First-principles data

Crystal & Case & Theory & Remark & Oxygen-17 quadrupolar coupling C_Q [MHz] \\
\hline
InGaZnO$_4$ in a low-density amorphous state at 5.24 g/cm³ & O atom (bonded to 1 In and 2 Zn; 3.76 Å from the defect) at an O vacancy (charge +2; the missing O was bonded to 1 In, 1 Ga and 1 Zn; nearest metals In at 2.6 Å, Zn at 2.9 Å and Zn at 3.4 Å) & LAK on r2SCAN geometries & such values missed their lab check; a learned potential made the glass; includes a lasting rearrangement of the glass & 5.19 \\